First-principles data

## pristine β-Si3N4(10-10), surface N atom (bonded to 3 Si; 2.0 Å below the adsorbate-free surface's top heavy atom; N-Si 1.74 to 1.77 Å; one of 2 alike) beside reacted SiH4 (split into SiH3 (on N) and H (on Si)), adsorbed at an areal density of 0.76/nm²
PBEsol ΔSCF on r²SCAN+rVV10 geometries results
remark: its lab check passed, but had no case like this; other products may be lower
core-level N 1s binding energy (from the vacuum level of the adsorbate-free surface, calibrated to one measured line): 403.38 eV
core-level N 1s binding-energy shift (relative to the substrate's own line): -0.28 eV